DFT results

## F-terminated m-HfO2(-111) (18.3 F nm⁻²), reaction Hf(HCOO)2* + 2 F* → Hf vacancy + HfF2(HCOO)2(g) at a top Hf atom (originally bonded to 6 F; already out on the surface, 6.3 Å from its lattice site), rebuilt surface, 1.31 nm² simulation cell
RPBE//r²SCAN+rVV10 results
remark: not checked against measurements; includes a rearrangement of the surface; the surface has many rebuilt forms, and lower ones may exist; the surface is metastable, as it has a lower form
ΔE_des of the etch product: 0.07 eV

## cubic diamond (C), W at a substitutional site, overall spin moment 1 μB when the defect charge is +1, 2 μB when it is 0
r²SCAN results
mass-weighted structural difference ΔQ = (Σ mi ΔR_i²)^½ between charge states +1 and 0: 0.33 amu^½ Å
maximum displacement of any atom between the q = +1 and q = 0 geometries: 0.02 angstrom

## Ta2AlC (space group #194), Ag diffusion via vacancies, substituting for Al, as a complex with a vacant Al site
PBEsol on r²SCAN geometries results
remark: the same calculation in r2SCAN missed its lab check; diffusion in real samples may be far faster
Ea for diffusion, equilibrium cv, vs. bulk Al: 3.80 eV

## first intermediate in the aqueous cleavage of the Si-Si bond of Si(OH)2-Si on an edge of a ten-atom cage cut from silicon and capped with H, as on a (100) face (a cluster model of silicon) by F⁻ with NH4⁺, 3 further explicit waters, etchant at 1 mol/L, its parts already together, associative path; at this point: adduct
B3LYP-D4/C-PCM results
Si(central)–Si(leaving) bond length: 2.453 angstrom
Si–F bond distance (new bond): 1.809 angstrom
∠(new bond, bond to LG): 171 °

## clean TiN(100), one impact of a neutral 25 eV F atom, normally incident, impact parameters 1.08 Å (N, at the top) and 1.12 Å (Ti, 0.2 Å below the top), 0 K, depth zero at the highest host atom, positive inward, negative outward
r²SCAN molecular dynamics results
remark: one trajectory, not a mean
potential energy gain after 0.5 fs: -2.98 eV
potential energy gain after 4.3 fs: -3.58 eV
potential energy gain after 8 fs: -2.93 eV
potential energy gain after 11.9 fs: 4.23 eV
potential energy gain after 14.8 fs: 11.07 eV
potential energy gain after 18.8 fs: 4.95 eV

## rutile TiO2 (space group #136), substitutional Cr on the Ti site, overall spin moment 2 μB when the defect charge is 0, 3 μB when it is -1
HISS + one-dimensional multiphonon theory with HSE06 coupling results
remark: depends on the cell's size; depends on where the coupling is taken; such values missed their lab check badly, and real capture can be far faster
σn(T = 300 K) for direct multiphonon capture of an electron at a defect of charge 0: 2.8e-21 cm²

## amorphous ternary oxide containing indium and zinc in a mole ratio of 1 to 1, O atom (bonded to 2 In and 2 Zn; 3.59 Å from the defect) at an O vacancy holding one H (charge +1; as H on metal; the missing O was bonded to 3 In and 1 Zn; nearest metals Zn at 1.8 Å, In at 2.2 Å, In at 2.3 Å, In at 2.8 Å and In at 2.9 Å)
LAK on r²SCAN geometries results
remark: such values missed their lab check; a learned potential made the glass
¹⁷O NMR quadrupolar coupling parameter C_Q: 1.57 MHz

## Ga diffusion along the [1-100] symmetric tilt boundary with a (11-21) boundary plane in hcp Ru
RPBE results
remark: the same calculation in r2SCAN missed its lab check
[1-100] diffusion activation energy, migration plus any defect formation: 2.94 eV
[11-2-6] diffusion activation energy, migration plus any defect formation: 2.97 eV
activation energy difference relative to bulk diffusion, along the easiest direction: -1.41 eV
activation energy in the easiest direction minus the bulk value, plus the segregation energy: -1.99 eV

## (111)Si/SiO2 structure, Si atom (bonded to 1 H at 1.70 Å and 4 Si at 2.33 to 2.53 Å; bonded to the added H; 7.9 Å into the Si from the interface) at interstitial H (charge -1; 8.5 Å into the Si from the interface) in a stack
PBEsol ΔSCF on HSE06 geometries results
remark: atoms' shifts narrowly missed their lab check; one small model of the interface; the frozen core made Si's shifts 12% too large in test molecules
binding-energy shift of the Si 2p photoemission line from its mean position in the defect-free Si interior: -0.47 eV
initial-state term of the Si 2p XPS chemical shift, measured from the mean peak position within the Si layer of the defect-free model: -0.49 eV
Si 2p final-state shift, referenced to the mean peak position in the interior of the pristine Si: 0.02 eV

## Zn replacing Si near the interface of an amorphous SiO2 layer on amorphous InGaZnO4, 0.5 Å from interface 2 in a-SiO2, coordinated by 4 O
HSE06 results
remark: one site in one model; includes a wider rearrangement of the stack; involves a charge at which the stack's own anions bond to each other; not converged with the cell's size; this method missed its lab check
Hubbard U of the defect level, U_eff, with q = -1 as the middle charge state: 0.34 eV

## bilayer of H-WSTe (S-W-Te from the bottom) sliding from AbA BaB to AbA CbC stacking, site letters run upward through the stack, cations lowercase and anions uppercase
rev-vdW-DF2 results
remark: not checked against measurements; rough, as the gap is nearly or fully closed
change in electrostatic potential difference across the slab (vacuum above minus vacuum below): -69.0 mV
switchable out-of-plane polarization P_2D (half the absolute change in dipole per area): 0.305 pC/m

## amorphous ternary oxide containing gallium and zinc in a mole ratio of 2 to 1, O atom (bonded to 2 Ga and 1 Zn; to 2 Ga and 2 Zn without the defect; 2.56 Å from the defect) at an O vacancy (charge 0; the missing O was bonded to 3 Ga; nearest metals Ga at 1.4 Å, Ga at 1.5 Å, Ga at 2.8 Å, Ga at 3.4 Å and Ga at 3.6 Å)
LAK on r²SCAN geometries results
remark: such values missed their lab check; a learned potential made the glass; includes a lasting rearrangement of the glass
¹⁷O NMR quadrupolar coupling parameter C_Q: 3.24 MHz

## originally bare wurtzite ZnO(10-10) on which O has been replaced by 2 F at 0.7 per nm², recoil ejection of Zn from the surface, kick along the outward normal to Zn, 2 Zn-O and 2 Zn-F bonds to the surface, 1.36 Å below the highest atom, 1.34 nm² cell at 0 K
RPBE on r²SCAN geometries results
remark: not checked against measurements
neutral Zn removal energy at frozen geometry: 5.64 eV

## fluorinated m-HfO2(-111) at a coverage of 18.3 F atoms nm⁻², surface Hf atom (bonded to 5 F and 2 O, and to O of the adsorbate; 1.0 Å below the adsorbate-free surface's top heavy atom) beside intact adsorbed SiMe3(OMe), surface coverage 0.76 nm⁻²
HSE06 ΔSCF on r²SCAN+rVV10 geometries results
remark: its lab check passed, but had no case like this; the surface is metastable, as it has a lower form; its calibration, in a metal, may not carry over; a bond of the surface opens; less sure, as electrons probably drifted into a level that the hole pulls down; less sure for a transition metal in a compound
Hf 4f7/2 BE (vs. E_vac of the adsorbate-free surface, one-point calibration to experiment): 26.00 eV

## the reaction CH3N(C)CHCHO* → CH3N(C)CHCO* + H* on Co(0001)
harmonic transition-state theory on RPBE//rev-vdW-DF2 results
lg(k_fwd/s⁻¹) at 200 °C: 4.2
lg(k_fwd/s⁻¹) at 300 °C: 5.6
lg(k_fwd/s⁻¹) at 400 °C: 6.6
log10 of the site-normalized backward rate constant in s⁻¹ at unit coverages, 300 °C: 3.9

## rhodium interstitial in amorphous Hf2Si2O5N2, +2 charge state, Fermi level at the middle of the gap, averaged over supercells using the most stable site in each
r²SCAN results
remark: not checked against measurements; a learned potential made the glass
solution energy relative to bulk Rh: 2.87 eV
E_sol (ref. free Rh atom): -2.54 eV